* O vacancy near the interface of Hf₀.₅Zr₀.₅O₂/SiO₂ on Si(001), 0.6 Å into the amorphous SiO2 from interface 2, the first interface of SiO2 with Hf0.5Zr0.5O2, at a site bonded to 2 Si: DFT-HSE06 (remark: one site in one model; the carrier is trapped on other atoms nearby; this method missed its lab check) isotropic Zr-91 hyperfine coupling of the atom with the most spin (charge state +1) -27.1 MHz
* interstitial hydrogen close to the interface of m-ZrO₂(001) with amorphous SiO₂, amorphous SiO₂ layer, 0.4 Å away from interface 1, bonded to 1 oxygen when the charge is +1 and to 2 zirconium when it is -1: DFT-HSE06 (remark: one site in one model; the H stays a proton, with its electrons on the stack's own atoms; this method missed its lab check) isotropic Zr-91 hyperfine coupling of the atom with the most spin (charge state 0) 45.9 MHz